First-principles data

GGA-PBEsol run on Rh2 Sn2 Sr1 in I4/mmm finished: DOS within ~0.2 eV of EF = 0.407 states/eV per atom, G_Hill = 38.78 GPa, Young's modulus (Voigt–Reuss–Hill average) = 101.3 GPa, elastic tensor component C11 = 131.7 GPa, elastic tensor component C12 = 69.63 GPa, elastic tensor component C13 = 62.78 GPa
HISS run on Bi2 Ca1 F8, (100) slab, about 8 Å thick (on the ordered crystal's own axes) finished: electron affinity χ = 3.5 eV
HSE run on As1 Cs4 Mg2 P3 Pb2 in Fmm2 finished: computed E_gap = 0.0 eV
HSEsol run on As1 C1 Sc3 in Cmcm, substitutional La on the Sc site (14-fold site), 8.33% La finished: DOS within ~0.4 eV of EF = 0.568 states/eV per atom
r²SCAN run on Cu1 Ga1 Mn1 in P-62m, (10-10) surface, 14.1 Å film finished: mean nearest-neighbour distance = 2.534 Å, distance between the top and bottom atomic planes of the slab = 12.47 Å, closest atom–atom distance = 2.468 Å
HSE06+D3(BJ) run on Hf1 S6 Ta1 Zr1 in Cm (remark: doubtful: it includes the strain energy of another functional's geometry) finished: heat of formation = -1.6 eV atom⁻¹
PET-OMat-S (machine-learned potential) run on Al5 N4 P1 in Imm2 finished: heat of formation = -1.1 eV atom⁻¹
MACE-MPA-0 (machine-learned potential) run on Sn4Cd4S4Te3Se in Fmm2 finished: atomic volume = 27 A^3/atom